HfCu(130) surface (#63) by r2SCAN => surface energy 1.85 J/m²
ZnSnP2 (Cm) by r2SCAN => bulk modulus 73 GPa [measured: ZnSnP2 (chalcopyrite, I-42d): bulk modulus 69.4 GPa (298 K)]
Al₂SiB₂(213̄0) surface (#185) by r2SCAN => surface energy 1.74 J/m²
InGa3Sb4 (P-43m) by HSE06 => calculated band gap 0.53 eV [measured: Ga0.75In0.25Sb (alloy, F-43m): band gap 0.5 eV (polycrystal, 300 K, electrical and optical)]
BaAgZnAlTe₄(310) surface (#82) by r²SCAN+rVV10 => surface energy 0.43 J/m²
Gd8Fe7O24 (P-1) by r2SCAN => density 7.47 g/cm³, energy above competing phases -6 meV/atom, cohesive energy 6.13 eV/atom
Ca₇AgZn₈O₁₆ (#6) by r²SCANh => density 5.08 g/cm³, energy above competing phases 73 meV/atom
Ca₃₆SnN₁₂Te₁₇ (#5) by r2SCAN => volume 25.0 Å³ per atom
CuTi32N28 (R32) by r2SCAN => net moment 0.00 μB per atom
CoAl₃O₆ (#167) by r²SCAN+U => energy of formation -2.83 eV per atom
Ti2TcFe (P4/mmm), (211) surface by r2SCAN => surface energy 2.69 J/m²
NbNi₂Pd (#139) by r²SCAN+rVV10 => density 10.07 g/cm³, energy above competing phases 66 meV/atom, cohesive energy 5.53 eV/atom, states at Fermi level 0.38 per eV per atom
LiZn₅Ni₂₄O₃₀ (#12) by r²SCAN+U => largest atomic moment 1.66 μB, magnetisation 0.01 T, size of the spin polarisation at Fermi level 14 %, lead of parallel spins over the best other order -66 meV per magnetic atom
Cs16Li16Co7BO32 (P1) by r²SCAN+U (remark: the magnetic order is undecided) => largest atomic moment 2.96 μB, magnetisation 0.06 T, lead of parallel spins over the best other order -4 meV per magnetic atom
Ta₄N₅ (#87) by r2SCAN => energy of formation -1.27 eV per atom
Ni₄B₃ (#15), slab: large by r2SCAN (remark: +0.70 eV and +0.85 eV on other faces) => adsorption energy of H less that of Cl by r2SCAN 0.98 eV
delafossite AuAlO₂ (#166) by r2SCAN => density 9.55 g/cm³, energy above competing phases 15 meV/atom, cohesive energy 5.26 eV/atom
Ca4Al6O13 (I-43m), start: r²SCAN by GW (G0W0@r²SCAN) => calculated band gap 6.75 eV
Ba₆Hf₅TiO₁₈ (#38) by r2SCAN => energy of formation -3.61 eV per atom
La₂Pd₅Si₂(001) surface (#123) by RPA, on RPBE's structures => adsorption energy of CO in the RPA -1.09 eV
ThMn2B2C (I4/mmm), (112) surface by r2SCAN => work function 3.67 eV
Be₅Se₇ (#8), spin-restricted by r²SCAN+rVV10 => density 4.33 g/cm³, cohesive energy 3.87 eV/atom
NaAcMnWO₆ (#7) by r2SCAN => density 7.60 g/cm³, energy above competing phases 18 meV/atom, cohesive energy 5.94 eV/atom
Cs₄Co₂W₂N₇ (#2) by HSE06 => calculated least direct gap 1.43 eV